DFT results

## Si3 Sn1 in Cm, neutral copper interstitial, 40-atom cell, Sn-rich
PET-OMat-S (machine-learned potential) results
energy of formation: 1.01 eV

## Pb3Sn2S4Se in Imm2, neutral Sn vacancy (site 2 of 2), 30-atom cell, from the pure elements
LAK results
remark: doubtful: it includes the strain energy of another functional's geometry
energy of formation: 0.46 eV

## W2TiMoTe8 in P1, neutral Te-on-W antisite, 24-atom cell, from the pure elements
rVV10 results
energy of formation: 2.06 eV

## Au2 Mg1 Sc3 in P4/mmm, neutral antisite gold on the scandium sublattice (14-fold site), 54-atom cell, from the pure elements
DFT (PBEsol) results
energy of formation: 0.16 eV

## Cd4 Se3 Te1 in P-4m2, neutral tellurium vacancy, 32-atom cell, from the pure elements
AM05 results
remark: doubtful: it includes the strain energy of another functional's geometry
energy of formation: 2.71 eV

## Ag1 Al2 Zr2 in P4/mbm, neutral antisite silver on the aluminum sublattice, 40-atom cell, from the pure elements
PET-MAD-S 1.6 (machine-learned potential) results
energy of formation: 1.35 eV

## Sc4VRu5 in P4/mmm, neutral Sc-on-Ru antisite (site 2 of 3), 40-atom cell, from the pure elements
DFT (PBEsol) results
energy of formation: 1.24 eV

## C1 Hf1 N1 Zr1 in P4mm, neutral antisite zirconium on the hafnium sublattice (next to 1 C and 5 N), 48-atom cell, from the pure elements
r²SCAN+rVV10 results
energy of formation: -0.07 eV

## Au10 Bi1 Zn2 in P-1, neutral gold vacancy (14-fold site), 26-atom cell, from the pure elements
DFT (r2SCAN) results
energy of formation: 0.29 eV

## As5 Ga6 P1 in R3, neutral antisite phosphorus on the gallium sublattice (site 1 of 4), 24-atom cell, from the pure elements
r²SCAN+SOC results
remark: doubtful: it includes the strain energy of another functional's geometry
energy of formation: 2.82 eV

## K1 Li1 Te2 Zn1 in I-4m2, neutral potassium vacancy, 25-atom cell, from the pure elements
PET-OMat-S (machine-learned potential) results
energy of formation: 2.18 eV

## HgZn5S6 in P3m1, neutral Zn vacancy (site 3 of 5), 36-atom cell, from the pure elements
DFT (LDA) results
remark: doubtful: it includes the strain energy of another functional's geometry
energy of formation: 4.14 eV

## Pd1 S4 Sn1 in C2/m, neutral sulfur self-interstitial, 36-atom cell, from the pure elements
rVV10 results
energy of formation: 1.42 eV

## SnGeSe4 in Pc, neutral Se-on-Sn antisite, 36-atom cell, from the pure elements
PET-MAD-S 1.6 (machine-learned potential) results
energy of formation: 2.61 eV

## sigma-Ni2P2O7, neutral nickel vacancy, 44-atom cell, from the pure elements
hybrid DFT (HSE06) results
remark: not the ground state; doubtful: it includes the strain energy of another functional's geometry
energy of formation: 7.30 eV

## Pd4CuGaAs in P4/mmm, neutral Pd-on-Ga antisite, 28-atom cell, from the pure elements
PET-MAD-S 1.6 (machine-learned potential) results
energy of formation: 1.60 eV